Calculated properties

Task: estimate the optB88-vdW//rev-vdW-DF2 result for the reaction H2O* + O* → 2 OH* on Rh(111) (remark: not checked against measurements).
Answer: reaction energy with each species adsorbed separately 0.26 eV

Task: estimate the HSE06-D3(BJ)//r2SCAN+rVV10 result for the reaction [C6H6N]* + MoOCl4 → Cl* + [C6H6N]MoOCl3 at a full inhibitor layer of aniline (bound by aniline + OH* → C6H6N* + H2O; 4.5 per nm²) on amorphous Al2O3 surface bearing 7.2 OH groups per nm² (simulation cell cross-section 1.11 nm²) (remark: not checked against measurements; its electronic state is in doubt; one patch of a glass that a learned potential made; the slab has a lower form).
Answer: reaction energy from the separated reactants to the separated products -0.43 eV

Task: estimate the HSE06-D3(BJ)//r2SCAN+rVV10 result for the reaction Hf(NMe2)4 → HfC4H12N2* + C2H6N* + C2H6N* (Hf(NMe2)4 = tetrakis(dimethylamido)hafnium) at a full inhibitor layer of butanethiol (bound by BuSH → C4H9S* + H*; 0.7 per nm²) on dried amorphous SiO2, with strained, exposed Si and 1.4 free OH per nm² (1.45 nm² cell) (remark: not checked against measurements; one patch of a glass that a learned potential made; the slab has a lower form).
Answer: ΔE_rxn (separated reactants → adsorbed products) -1.98 eV

Task: estimate the r2SCAN+rVV10//rev-vdW-DF2 result for Cl atom transfer from adsorbed SiClF3 to the Si-terminated (112) surface of tetragonal MoSi2, leaving SiF3* (remark: not checked against measurements).
Answer: reaction energy with each species adsorbed separately -1.26 eV

Task: estimate the rev-vdW-DF2 result for the reaction SiClN(C(CH3)(NCH3))(CH3)* → SiN(C(CH3)(NCH3))(CH3)* + Cl* on Ni/Si-terminated NiSi(111) (remark: not checked against measurements).
Answer: reaction energy with each species adsorbed separately -0.86 eV

Q: What does rev-vdW-DF2//r2SCAN+rVV10 give for the reaction SiH2Cl* → SiH2* + Cl* (decomposition of an adsorbed fragment; the group's Cl moves to a surface Ge atom that is three or more bonds from its site, and its Si atom bonds to a surface Ge atom that is two bonds from its site) at the two atoms of one dimer (Ge-SiH2Cl and Ge-Cl) on Ge(001) 2×1 surface without co-adsorbates (periodic surface cell, 2.56 nm²) (remark: not checked against measurements; a state with two lone dangling bonds may have a lower, spin-polarized form; other bonds change too)?
A: The ΔE_rxn is 0.74 eV.

Task: estimate the r2SCAN+rVV10//rev-vdW-DF2 result for the reaction Ti(NH3)CpCl3* → Ti(NH3)CpCl2* + Cl* on N/Ti-terminated TiN(100) (remark: this method puts whole depositions too far uphill).
Answer: reaction energy with each species adsorbed separately 0.25 eV

Task: estimate the RPBE//rev-vdW-DF2 result for dissociation of H from adsorbed BH2OC(CH3)(CHC(CH3)(O)), leaving BHOC(CH3)(CHC(CH3)(O))* with H* also adsorbed, at Cu(111) (remark: not checked against measurements).
Answer: reaction energy with each species adsorbed separately 0.38 eV

Task: estimate the optB88-vdW//rev-vdW-DF2 result for the reaction of adsorbed H2 with adsorbed Cl to form adsorbed HCl and adsorbed H on iridium (111) (remark: not checked against measurements).
Answer: reaction energy with each species adsorbed separately 0.23 eV

Q: What does optB88-vdW//r2SCAN+rVV10 give for the reaction O-H* + MoCl5 → O-MoCl4* + HCl at a full inhibitor layer of butanethiol (bound by BuSH + OH* → C4H9S* + H2O; 3.0 per nm²), less one molecule per cell, on hydroxylated m-ZrO2(-111) with 4.5 × 10¹⁴ bridging OH/cm² (simulation cell cross-section 1.33 nm²) (remark: not checked against measurements)?
A: The reaction energy from the separated reactants to the separated products is -0.99 eV.

Q: What does rev-vdW-DF2 give for the Cl-transfer step from adsorbed SiCl(CH3)3 to the Co(0001) surface, SiCl(CH3)3* → Si(CH3)3* + Cl* (remark: not checked against measurements)?
A: The reaction energy with each species adsorbed separately is -0.81 eV.

Q: What does r2SCAN+rVV10//rev-vdW-DF2 give for SiH2OC(CH3)(CHC(CH3)(O))(a) fragmentation to acac(a) + SiH2(a) on (111)-oriented NiSi2 with a terminating layer of Si (acac: acetylacetonate) (remark: not checked against measurements)?
A: The reaction energy with each species adsorbed separately is 0.70 eV.